Simulation summary

Formula, Space group, Case, Functional, Computed HOMO-LUMO energy gap ΔE_HL [eV]
ordered AlP0.75Sb0.25, "Amm2, orthorhombic", "neutral vacant phosphorus site (site 1 of 2), supercell size: 32 atoms", PBE, 0.000